Simulation summary

crystal	space group	system	functional	remark	result
TaMoFe4	#216	Re(Mo), substituted fraction x = 1/4	mBEEF	-	density of states within about 0.4 eV of the Fermi level 0.965 states/eV per atom; spin polarisation near the Fermi level -1.02 %; net spin moment of the cell 37.97 μB; largest spin moment on one atom 2.425 μB
Ti4TaW13	#156	close dopant pair	HSE	-	density of states within about 0.4 eV of the Fermi level 0.628 states/eV per atom
ZrNb3C2N2	#123	Hf(Zr), substituted fraction x = 1/4	GGA-PBEsol	-	density of states within about 0.4 eV of the Fermi level 0.384 states/eV per atom
Fe6SiGe2	#189	-	SCAN	-	density of states within about 0.4 eV of the Fermi level 0.449 states/eV per atom; spin polarisation near the Fermi level -62.11 %; largest spin moment on one atom 2.543 μB
1T-tantalum(IV) sulfide	#164	-	SG4	-	density of states within about 0.4 eV of the Fermi level 0.454 states/eV per atom
LaZnC	#12	Cu(Zn), substituted fraction x = 1/8	r²SCAN	-	density of states within about 0.4 eV of the Fermi level 0.671 states/eV per atom
ZrTiN	#59	-	rev-vdW-DF2	-	density of states within about 0.4 eV of the Fermi level 0.711 states/eV per atom
TaNb5As2P4	#8	-	r2SCAN+SOC	-	density of states within about 0.4 eV of the Fermi level 0.219 states/eV per atom
U2Pt2In	P4/mbm	-	GGA-PBEsol	not the ground state	density of states within about 0.4 eV of the Fermi level 2.429 states/eV per atom; spin polarisation near the Fermi level 63.97 %; largest spin moment on one atom 1.536 μB
Mn2AuC	#194	neutral V(Au), 32-atom simulation cell	GGA-PBEsol	-	density of states within about 0.4 eV of the Fermi level 0.734 states/eV per atom; spin polarisation near the Fermi level -2.74 %; net spin moment of the cell 37.1 μB; largest spin moment on one atom 2.272 μB
La2Ir4CoAs3	P-4m2	neutral Ar interstitial, 30-atom cell	GGA-PBEsol	-	density of states within about 0.4 eV of the Fermi level 0.636 states/eV per atom; spin polarisation near the Fermi level -12.94 %; net spin moment of the cell 2.736 μB; largest spin moment on one atom 1.078 μB
4H-NbSe2	P-6m2	W substituting for Nb (site 3 of 3), 1 in 12	DFT-LDA	-	density of states within about 0.4 eV of the Fermi level 0.714 states/eV per atom
La5Si2Te	#69	-	GGA-PBEsol	-	density of states within about 0.4 eV of the Fermi level 1.210 states/eV per atom
CoPt5Ni4	#123	-	DFT-LDA	-	density of states within about 0.4 eV of the Fermi level 1.552 states/eV per atom; spin polarisation near the Fermi level -25.01 %; largest spin moment on one atom 1.783 μB
Ni2Cu3Al3	P-62m	neutral C interstitial, 24-atom cell	r²SCAN	-	density of states within about 0.4 eV of the Fermi level 0.345 states/eV per atom
Ni5GeS2	#139	-	HSE	-	density of states within about 0.4 eV of the Fermi level 0.410 states/eV per atom